crystal; space group; method; enthalpy of formation [eV/atom]
RbLi2YCl6; R-3; DFT-r2SCAN; -2.36